First-principles data

r2SCAN+rVV10 predicts that TlIn(CN₂)₂ (No. 122) has a net spin moment of 0.00 Bohr magnetons per atom. r2SCAN+rVV10 gives LiYSe₂ (No. 166) a formation enthalpy of -1.96 eV per atom. r2SCAN+rVV10 predicts that Cs₂MnF₄ (No. 139) has a net spin moment of 0.00 Bohr magnetons per atom. r2SCAN predicts that Zr6RuCdZn (P-6) has an atomic volume of 20.9 Å^3/atom. r2SCAN gives Ca2LaVO6 (Cmc21) a computed energy gap of 2.89 eV. r2SCAN gives Rb₄NiO₃ (No. 9) a formation enthalpy of -1.16 eV per atom. r2SCAN gives KNaOs₂O₆ (No. 74) a ρ_calc of 6.61 g/cm³, a cohesive energy Ec of 4.91 eV per atom and a density of states at the Fermi energy of 0.107 per eV per atom. HSE06 gives BaAg₂SnTe₄ (No. 23) a computed energy gap of 0.30 eV. HSE06 gives AgBS₃ (No. 33) a computed energy gap of 2.27 eV. r2SCAN predicts that ThMnRhSi₂ (No. 131) has a ρ_calc of 8.58 g/cm³, a cohesive energy Ec of 5.67 eV per atom and a density of states at the Fermi energy of 0.501 per eV per atom. PBE predicts that NaCuZrS3 (Cmcm) has a net spin moment of 0.00 Bohr magnetons per atom. r2SCAN predicts that Na₂CoH₅ (No. 107) has a formation enthalpy of -0.11 eV per atom. r2SCAN+rVV10 predicts that Rb2NaGaBi2 (Ibam) has a formation enthalpy of -0.47 eV per atom. r2SCAN predicts that Cs₄Pb₂Sn₃ (No. 4) has a formation enthalpy of -0.34 eV per atom. r2SCAN+U gives LuFe₄Hf₃O₁₂ (No. 63) an atomic volume of 10.5 Å^3/atom. r2SCAN gives Na₂Al₂Ti₃O₉ (No. 164) a ρ_calc of 3.27 g/cm³, a decomposition energy (negative if stable) of 63 meV/atom and a cohesive energy Ec of 6.04 eV per atom. r2SCAN with independent particles and G0W0's gap gives Cs₃AlO₃ (No. 14) (gap: G0W0, wavelength: 589, thickness: 500) a polarization anisotropy of the absorption onset of 0.34 eV, an α at λ = 589 nm of 0.00 per μm, a high-frequency dielectric constant ε∞ in the independent-particle approximation of 2.95 and an Abbe value of 43.7. r2SCAN gives LiCa3RuO6 (R-3c) a ρ_calc of 4.11 g/cm³, a decomposition energy (negative if stable) of -31 meV/atom and a cohesive energy Ec of 5.35 eV per atom. r2SCAN+D4 predicts that As4S4·2H2O (P1) has a computed direct gap Eg^dir of 2.57 eV. r2SCAN+U predicts that KCo₂F₆ (No. 31) has an atomic volume of 13.7 Å^3/atom. r2SCAN predicts that Na2BeH4 (Fddd) has an atomic volume of 11.1 Å^3/atom. r2SCAN+D4 gives GeSiH6Br2 (Pc) an atomic volume of 17.4 Å^3/atom. r2SCAN gives Ti₂Fe₅ (No. 191) a net spin moment of 1.26 Bohr magnetons per atom. r2SCAN gives BaCu₂Si₂ (No. 129) a formation enthalpy of -0.23 eV per atom. r2SCAN predicts that MgMn₂Ge₂ (No. 139) has an atomic volume of 17.6 Å^3/atom. r2SCAN predicts that RhCu4Zn2 (R-3m) has a ρ_calc of 9.40 g/cm³, a decomposition energy (negative if stable) of 31 meV/atom, a cohesive energy Ec of 3.57 eV per atom and a density of states at the Fermi energy of 0.28 per eV per atom. r2SCAN+U predicts that Li2MnFeO4 (P-1) has a formation enthalpy of -2.04 eV per atom. r2SCAN+U predicts that Rb₃NiO₂(O₂)₂ (No. 2) has a maximum local magnetic moment of 0.78 μB, a magnetic polarization J of 0.00 T and an energy advantage of parallel spin alignment over the best alternative arrangement of -3 meV per magnetic atom. an optimally tuned hybrid with spin-orbit coupling predicts that Cs₃Sb₂I₆Cl₃ (No. 164) has a computed energy gap of 2.67 eV. HSE06 gives Na4Li(SO4)2F (I-4) a net spin moment of 0.00 Bohr magnetons per atom. r2SCAN+rVV10 gives PdBrCl (P21/m) an atomic volume of 24.8 Å^3/atom. r2SCAN gives RbXeF₅ (No. 44) an atomic volume of 21.5 Å^3/atom.